Computed values

When a pair made of Si incorporated on the Hf sublattice and the Cu interstitial (Si_Hf–Cu_i) in m-HfO2 (charge +2, spin 1/2, about C1 symmetry, nucleus: Cu with 5 O at 1.91 to 2.24 Å, 1 Si at 2.52 Å and 1 Hf at 2.74 Å, part of the defect and with the most spin) is calculated with PBEsol on HSE06 geometries (remark: not checked against measurements), the ⁶³Cu NQCC (eQV_zz/h) is 37.6 MHz.